rev-vdW-DF2 run on reaction Al(Me-amd)Cl* → AlCl* + Me-amd* on Al/Cu-terminated θ-CuAl2(101), Me-amd: N,N'-dimethylacetamidinate (remark: the surface itself rearranges; DFT didn't follow the whole path) finished: TS Al···N distance (bond cleavage) = 2.68 Å, imaginary frequency of the transition state (magnitude, rigid slab) = 66 cm-1, net QTAIM charge on the adsorbate in the transition state = -0.63 e, ZPE correction to the forward barrier = 0.02 eV
rev-vdW-DF2 run on surface reaction Al(N(CH3)2)3Cl(ads) → Al(N(CH3)2)2Cl(ads) + N(CH3)2(ads) on aluminum-terminated Ni2Al3(10-11) finished: TS Al···N distance (bond cleavage) = 2.97 Å, imaginary frequency of the transition state (magnitude, rigid slab) = 96 cm-1, net QTAIM charge on the adsorbate in the transition state = -1.81 e, ZPE correction to the forward barrier = -0.09 eV